First-principles data

We ran RPBE//r2SCAN+rVV10 on the removal of one surface atom as MoCl3(g) on Mo(110) with 10.7 × 10¹⁴ Cl atoms/cm² adsorbed onto its 0.5 ML (2×1) phase of threefold-hollow O (1.12 nm² supercell) (remark: not checked against measurements; a rebuilt layer, which a real surface needn't reach; an upper bound) and found that its removal energy at the easiest site found, with any ligands taken from the surface is 1.21 eV.

When the removal of one surface atom as ZnCl2(g) on hydroxylated wurtzite ZnO(0001) with 5.6 bridging OH per nm², after replacing 1.8 OH per nm² by Cl (1.08 nm² supercell) is calculated with RPBE//r2SCAN+rVV10 (remark: not checked against measurements; a rebuilt layer, which a real surface needn't reach; an upper bound; the polar slab has an unscreened field), the removal energy at the easiest site found, with any ligands taken from the surface is 2.93 eV.

When the removal of one surface atom as AlF3(g) on initially bare α-Al2O3(0001), after replacing 2.9 O per nm² by 2 F each (1.37 nm² cell) is calculated with r2SCAN+rVV10 (remark: not checked against measurements; an upper bound), the removal energy at the easiest site found, with any ligands taken from the surface is 5.80 eV.

When the removal of one surface atom as AgI(g) on initially clean Ag(111) after adsorption of 6.9 I atoms per nm² (0.86 nm² supercell) is calculated with RPBE//r2SCAN+rVV10 (remark: not checked against measurements; a rebuilt layer, which a real surface needn't reach; an upper bound), the removal energy at the easiest site found, with any ligands taken from the surface is 0.75 eV.

We ran RPBE//r2SCAN+rVV10 on the removal of one surface atom as H2O(g) on initially bare amorphous InGaZnO4 surface at hydrogen coverage of 5.2 atoms nm⁻² (1.16 nm² supercell) (remark: not checked against measurements; a rebuilt layer, which a real surface needn't reach; an upper bound; one patch of a glass that a learned potential made) and found that its removal energy at the easiest site found, with any ligands taken from the surface is 0.89 eV.

When the removal of one surface atom as AlI3(g) on initially clean Al(110) after adsorption of 4.4 I atoms per nm² (0.90 nm² supercell) is calculated with RPBE//r2SCAN+rVV10 (remark: not checked against measurements; an upper bound), the removal energy at the easiest site found, with any ligands taken from the surface is 1.11 eV.

When the removal of one surface atom as SiCl4(g) on bare buckled-dimer Si(100), p(2×2) cell, following HCl adsorption to 6.8 × 10¹⁴ molecules cm⁻² (1.18 nm² supercell) is calculated with HSE06//r2SCAN+rVV10 (remark: not checked against measurements; a rebuilt layer, which a real surface needn't reach; an upper bound), the removal energy at the easiest site found, with any ligands taken from the surface is 2.23 eV.

When the removal of one surface atom as SiO(g) on dimerized Si0.5Ge0.5(100) (2×1) with one H at each end of every dimer, after O adsorption at an areal density of 3.3 atoms per nm² (1.23 nm² supercell) is calculated with HSE06//r2SCAN+rVV10 (remark: not checked against measurements; a rebuilt layer, which a real surface needn't reach; an upper bound; one random arrangement of the alloy), the removal energy at the easiest site found, with any ligands taken from the surface is 4.01 eV.

When the removal of one surface atom as GeI2(g) on Ge(111), with one H on each top Ge atom, after replacing 2.4 H per nm² by I (1.25 nm² cell) is calculated with HSE06//r2SCAN+rVV10 (remark: not checked against measurements; an upper bound), the removal energy at the easiest site found, with any ligands taken from the surface is 5.00 eV.

We ran HSE06//r2SCAN+rVV10 on the removal of one surface atom as SiF4(g) on F-terminated α-cristobalite SiO2(101) surface (4.9 F/nm²) after replacement of 3.7 O atoms per nm² with 2 F each (1.63 nm² supercell) (remark: not checked against measurements; an upper bound) and found that its removal energy at the easiest site found, with any ligands taken from the surface is 1.45 eV.

We ran r2SCAN+rVV10 on the removal of one surface atom as TiCl3(g) on Cl-adsorbed TiN(100) (θ = 16.8 Cl/nm², initially adsorbate-free surface) (0.71 nm² supercell) (remark: not checked against measurements; a rebuilt layer, which a real surface needn't reach; an upper bound; the slab may be too thin) and found that its removal energy at the easiest site found, with any ligands taken from the surface is 1.86 eV.

We ran rev-vdW-DF2//r2SCAN+rVV10 on the removal of one surface atom as Cu(g) on initially clean Cu(111) after adsorption of 4.6 I atoms per nm² (0.66 nm² supercell) (remark: not checked against measurements; an upper bound) and found that its removal energy at the easiest site found, with any ligands taken from the surface is 4.09 eV.